DFT results

Crystal; Space group; Case; Theory; Remark; Formation energy [eV]
C2 Mo1 Si1; R3m, rhombohedral; neutral native molybdenum interstitial (Mo_{i}), 32-atom cell, from the pure elements; TM; doubtful: it includes the strain energy of another functional's geometry; 1.28
Ga1 Ni2 Y1; P63/mmc, hexagonal; neutral nickel vacancy (VNi), 32-atom cell, from the pure elements; PBEsol; -; 0.95
Hf2Sn2S3Se5; P3m1; neutral Hf vacancy (next to 6 Se), 36-atom cell, from the pure elements; rVV10; doubtful: the cell isn't fully relaxed; 6.72
K3NaZn2Sn2; Pm; neutral Zn-on-Na antisite, 32-atom cell, from the pure elements; r2SCAN+D3(BJ)-ATM; doubtful; 1.22
Cu1 La2 Li1 O2 S2; P-4m2, tetragonal; neutral lanthanum vacancy (VLa), 32-atom cell, from the pure elements; SevenNet-l3i5 (machine-learned potential); -; 9.69
As4 Ga6 In1 Sb3; P1, triclinic; neutral antimony on the gallium site (SbGa) (site 2 of 6), 28-atom cell, from the pure elements; PET-OMat-S (machine-learned potential); -; 1.67
NiCu7; P2/m; neutral Cu vacancy (site 4 of 5), 32-atom cell, Ni-rich; SevenNet-0 (machine-learned potential); -; 0.87
Ge9 Si5; Cm, monoclinic; neutral silicon on the germanium site (SiGe) (site 8 of 9), 42-atom cell, Si-rich; PET-OMat-S (machine-learned potential); -; 0.05
C1 Ge2 Sn1; P-6m2, hexagonal; neutral tin vacancy (VSn), 32-atom cell, from the pure elements; r2SCAN+D3(BJ); -; 3.69
Ag1 Se3 Sr1 Y1; C2/m, monoclinic; neutral silver vacancy (VAg), 36-atom cell, from the pure elements; PET-OMat-S (machine-learned potential); -; 0.16
Al4 Ca2 Pd1 Pt3; P-4m2, tetragonal; neutral aluminum on the palladium site (AlPd), 40-atom cell, from the pure elements; AM05; doubtful: it includes the strain energy of another functional's geometry; 1.35
Co2 Nb1 Sn1; Pmma, orthorhombic; neutral tin vacancy (VSn) (14-fold site), 32-atom cell, from the pure elements; HSE06; doubtful: it includes the strain energy of another functional's geometry; 2.66